{"formula": "Nb4N3", "sg": "I4/mmm", "case": "substitutional Ag impurity at the N site, the lowest of the inequivalent sites", "xc": "r2SCAN meta-GGA", "net Bader charge of silver [e]": -1.05, "atomic magnetic moment of silver [Bohr magnetons]": 0, "relaxation volume [Å3]": 16.3, "closest Ag-Nb contact [Å]": 2.47, "closest Ag-N contact [Å]": 3.10}
{"formula": "MoC", "sg": "P-6m2", "case": "Ag diffusion by exchange with a vacancy, on Mo's site, paired with a vacancy of Mo", "xc": "r2SCAN meta-GGA", "Bader charge of Ag in the lowest-energy configuration [e]": 0.36, "local magnetic moment on Ag in the most stable configuration [Bohr magnetons]": 0, "relaxation volume in the lowest-energy state [Å3]": 1.7, "nearest silver-carbon separation in the lowest-energy state [Å]": 2.22}